Computed values

Calculations on the reaction AlH2(Me-amd)* → AlH2* + Me-amd* on Ru(0001) (Me-amd: N,N'-dimethylacetamidinate) with optB88-vdW//rev-vdW-DF2 (remark: this method puts whole depositions too far uphill) yield a reaction energy (each species adsorbed separately) of 0.37 eV.
Calculations on the surface reaction cyclo[C(CH2CH3)CH2CH2CH2CH2](ads) → cyclo[C(CH2CH3)CH2CH2CH2CH](ads) + H(ads) on Mo(110) with r²SCAN+rVV10//rev-vdW-DF2 (remark: not checked against measurements) yield a reaction energy (each species adsorbed separately) of -0.91 eV.
With RPBE//r²SCAN+rVV10, we obtain for the reaction ZnEt* → Zn* + Et* (further dissociation; following ZnEt2 → ZnEt* + Et*; the grafted Zn is bonded to three Ir of the surface) on clean (111) surface of Ir (1.02 nm² surface cell) (remark: not checked against measurements) a reaction energy of 0.53 eV.
With rev-vdW-DF2, we obtain for SiHBr* → SiH* + Br* on W(110) (remark: not checked against measurements) a reaction energy (each species adsorbed separately) of -1.03 eV.
With HSE06-D3(BJ)//r²SCAN+rVV10, we obtain for the reaction [C4H9O3P]H* + MoCl5 → [C4H9O3P]MoCl4* + HCl at a full inhibitor layer of butylphosphonic acid (bound by BuPO3H2 + OH* → PC4H10O3* + H2O; 0.7 per nm²) on methylated amorphous SiO2 with 2.8 Si-CH3/nm² and 1.4 OH/nm² (model of SiOCH) (1.45 nm² supercell) (remark: not checked against measurements; a chelated product may be lower; one patch of a glass that a learned potential made; the slab may have a lower form) a reaction energy (from the separated reactants to the adsorbed products) of -0.72 eV and a reaction energy (from the separated reactants to the separated products) of -0.14 eV.
With r²SCAN+rVV10//rev-vdW-DF2, we obtain for the reaction COOH* → CO* + OH* on Co(0001) (remark: not checked against measurements) a reaction energy (each species adsorbed separately) of -1.07 eV.
Calculations on the reaction Rh(C2H4)2(acac)* → Rh(CH3C(O)CHC(CH2)O)(C2H4)2* + H* on Rh(111) precovered with 23.5 B per nm² (1.57 nm² cell, acac: acetylacetonate) with r²SCAN+rVV10//rev-vdW-DF2 (remark: this method puts whole depositions too far uphill; an adsorbed state may be short-lived; the surface itself rearranges; the layer rearranges into a lower form than its reference; the layer has a lower arrangement that the search missed; the search may have missed a lower arrangement of the layer; the slab's lower magnetic state isn't used) yield a reaction energy (each species adsorbed separately) of -2.24 eV.
Calculations on the reaction SiHCl2* → SiHCl* + Cl* (decomposition of an adsorbed fragment; the group's Cl moves to a surface Ge atom that is three or more bonds from its site, and its Si atom bonds to a surface Ge atom that is two bonds from its site) at the two atoms of one dimer (Ge-SiHCl2 and Ge-H) on otherwise clean Si(001)-2×1, with its top layer of Ge (2.36 nm² cell) with r²SCAN+rVV10 (remark: not checked against measurements) yield a reaction energy (to the product, at the best site found) of -0.13 eV.